Computed values

Compound & Space group & Theory & Result \\
\hline
zirconium aluminum silicide (ZrAl$_{2}$Si) & Cmcm & PET-MAD-S 1.6 (machine-learned potential) & cell volume per atom 16.8 Å3/atom \\
KBaYWO$_{6}$ & F-43m & HSE06 & calculated E$_{g}$^dir 3.990 eV \\